formula  symmetry  system  method  remark  result
monoclinic CuGeSiP$_{3}$  Cc  -  hybrid DFT (HSE06)  doubtful: it includes the strain energy of another functional's geometry  formation energy per atom -0.19 eV/atom
monoclinic C$_{22}$H$_{18}$N$_{4}$O$_{6}$S$_{2}$  P2$_{1}$/c  +1.5% uniaxial strain along [100]  CAM-B3LYP  doubtful: the k-mesh, or the interpolation on it, may be too coarse  calculated smallest valence-to-conduction band gap at the same k-point 4.495 eV
CoK$_{5}$SeO$_{2}$  P4/mmm  -  MACE-MPA-0 (machine-learned potential)  -  lowest optical-branch frequency at the BZ center (negative for an imaginary mode) 56.72 cm-1
tetragonal CoZr$_{4}$N$_{5}$ (cobalt zirconium nitride)  I4/m  -  DFT (PBEsol)  not the ground state; without LO-TO splitting  top zone-centre optical mode 557 cm-1